Q: What does HSE06 give for CrHfCN (space group I-4m2) (periodic 1/1 multilayer)?
A: The total magnetic moment per atom is 0.68 μB per atom.

Q: What does r2SCAN give for W2Co5Ir5 (space group Pmmm) (periodic 1/1 multilayer)?
A: The total magnetic moment per atom is 0.44 μB per atom.

Q: What does r2SCAN give for Mn2Ir5Rh5 (space group Pmmm) (1 + 1 superlattice)?
A: The total magnetic moment per atom is 0.36 μB per atom.

Q: What does MS1 give for Zr2Mn2GaGeC2 (space group P-6m2) (periodic 1/1 multilayer)?
A: The total magnetic moment per atom is 0.36 μB per atom.

Task: estimate the MGGAC result for CoAgPtNiAl4 (space group Pmmm) (periodic 1/1 multilayer).
Answer: total magnetic moment per atom 0.17 μB per atom

Q: What does BLYP give for MnRh (space group Pm-3m)?
A: The total magnetic moment per atom is 2.04 μB per atom.

Task: estimate the HSE06 result for CoNiSi2 (space group P2_1/m) (periodic 4/4 multilayer).
Answer: total magnetic moment per atom 0.15 μB per atom

Q: What does PBEsol give for CuCo2Sn (space group P4/mmm)?
A: The total magnetic moment per atom is 0.30 μB per atom.

Q: What does optB88-vdW+U give for Gd4BiSbO4 (space group P4/mmm) (periodic 1/1 multilayer)?
A: The total magnetic moment per atom is 2.80 μB per atom.

Task: estimate the LDA result for VFe2Si (space group F-43m).
Answer: total magnetic moment per atom 0.67 μB per atom

Q: What does r2SCAN give for Ta5VPd2 (space group P-4m2)?
A: The total magnetic moment per atom is 0.10 μB per atom.

Q: What does WC give for ScTiAu2 (space group Pmm2) (periodic 1/1 multilayer)?
A: The total magnetic moment per atom is 0.14 μB per atom.

Q: What does r2SCAN give for Co4Pt2Cu3Ni3 (space group Pmc2_1) (periodic 2/2 multilayer)?
A: The total magnetic moment per atom is 0.85 μB per atom.

Task: estimate the r2SCAN result for Mn4FeCoGe2 (space group P-4m2) (periodic 1/1 multilayer) (remark: doubtful: the run may have ended in a false, metastable or unconverged electronic or spin state).
Answer: total magnetic moment per atom 2.13 μB per atom

Task: estimate the r2SCAN+D3(BJ) result for HfTiI5Br (space group Cm) (periodic 1/1 multilayer) (remark: doubtful: the k-mesh, or the interpolation on it, may be too coarse).
Answer: total magnetic moment per atom 0.11 μB per atom

Task: estimate the HSE06 result for RuNiPt4 (space group Amm2).
Answer: total magnetic moment per atom 0.76 μB per atom